Computed values

Formula & System & Method & Remark & log10 of the fractional coverage of physisorbed or chemisorbed intact molecules in equilibrium with the gas at 400 °C, not counting reactions \\
\hline
amorphous SiO$_{2}$ with 4.1 OH/nm² & MoCl5 adsorbed on a full inhibitor layer of (3-aminopropyl)triethoxysilane (bound by APTES + H* → SiC7H18NO2* + C2H6O; 1.4 per nm²), 1.45 nm² supercell, gas pressure 10 Pa & transition-state theory on rev-vdW-DF2//r2SCAN+rVV10 & not checked against measurements; one patch of a glass that a learned potential made; the slab has a lower form; with estimated vibrations & -8.9 \\